| Formula | Space group | Theory | Mean atomic volume [Å3/atom] |
|---|---|---|---|
| Ga₄Ru₄Ca₃ | I4̄3m | r2SCAN | 20.1 |
| Al₄Co₅Fe | P4/mmm | r2SCAN | 11.4 |